Simulation summary

Zr-doped In2O3 (Ia-3, 4.8×10²⁰ cm⁻³, 1.56% of In sites substituted), periodic array of neutral dopants, site beside 6 O, at the undoped r2SCAN lattice, site symmetry 2
functional: DFT-r2SCAN
remark: not checked against measurements; another form is close in energy, and other methods may prefer it
linear lattice strain per unit dopant concentration: 1.56 Å3
calculated strain-induced band-gap shift (dopant lattice strain only): -0.013 eV

O-doped SiGe (F-43m, 3.7×10²⁰ cm⁻³, 1.56% of Si sites substituted), ordered alloy, periodic array of neutral dopants, at the undoped r2SCAN lattice, site symmetry 3m
functional: DFT-r2SCAN
remark: not checked against measurements; another form is close in energy, and other methods may prefer it
linear lattice strain per unit dopant concentration: -4.46 Å3
calculated strain-induced band-gap shift (dopant lattice strain only): -0.008 eV